r²SCAN with independent particles and HSE06's gap, at 589 nm run on Pb2TiO4 in P42/mbc finished: optical birefringence at λ = 589 nm (provided ħω is below the direct bandgap) = 0.036, n at 589 nm (for ħω < direct Eg) = 2.52
r²SCAN+U with independent particles and r²SCAN+U's gap, at 589 nm run on NbMoO4 in P2/c finished: optical birefringence at λ = 589 nm (provided ħω is below the direct bandgap) = 0.186, n at 589 nm (for ħω < direct Eg) = 2.76
r²SCAN+rVV10 with independent particles and HSE06's gap, at 589 nm run on tetragonal Ba₄SrSn₅O₁₅ in P4/mmm finished: optical birefringence at λ = 589 nm (provided ħω is below the direct bandgap) = 0.000, n at 589 nm (for ħω < direct Eg) = 2.03
r²SCAN+rVV10 with independent particles and HSE06's gap, at 589 nm run on triclinic Zn₇Al₂O₁₄H₁₄Br₆F₄ in P-1 finished: optical birefringence at λ = 589 nm (provided ħω is below the direct bandgap) = 1.133
r²SCAN with independent particles and HSE06's gap, at 589 nm run on monoclinic ZnSnO₂ in P2₁/c finished: optical birefringence at λ = 589 nm (provided ħω is below the direct bandgap) = 0.049, n at 589 nm (for ħω < direct Eg) = 2.23
r²SCAN with independent particles and HSE06's gap, at 589 nm run on Si3F10 in C2 finished: optical birefringence at λ = 589 nm (provided ħω is below the direct bandgap) = 0.193, n at 589 nm (for ħω < direct Eg) = 1.36
r²SCAN+rVV10 with independent particles and HSE06's gap, at 589 nm run on monoclinic LiCuB₃N₃I₂ in P2 finished: optical birefringence at λ = 589 nm (provided ħω is below the direct bandgap) = 0.131, n at 589 nm (for ħω < direct Eg) = 2.00
r²SCAN+rVV10 with independent particles and G0W0's gap, at 589 nm run on orthorhombic LiGaAs₄ in F222 finished: optical birefringence at λ = 589 nm (provided ħω is below the direct bandgap) = 0.740, n at 589 nm (for ħω < direct Eg) = 4.05
r²SCAN with independent particles and HSE06's gap, at 589 nm run on monoclinic Na₂LaTcO₆ in P2₁ finished: optical birefringence at λ = 589 nm (provided ħω is below the direct bandgap) = 0.262, n at 589 nm (for ħω < direct Eg) = 2.48
r²SCAN with independent particles and HSE06's gap, at 589 nm run on monoclinic GaN₅ in Cm finished: optical birefringence at λ = 589 nm (provided ħω is below the direct bandgap) = 0.322, n at 589 nm (for ħω < direct Eg) = 1.82
r²SCAN+rVV10 with independent particles and HSE06's gap, at 589 nm run on triclinic Ba₁₆GeO₁₇ in P1 finished: optical birefringence at λ = 589 nm (provided ħω is below the direct bandgap) = 0.006, n at 589 nm (for ħω < direct Eg) = 2.04
r²SCAN with independent particles and HSE06's gap, at 589 nm run on tetragonal Pb₄HfTiO₈ in P-4b2 finished: optical birefringence at λ = 589 nm (provided ħω is below the direct bandgap) = 0.039, n at 589 nm (for ħω < direct Eg) = 2.37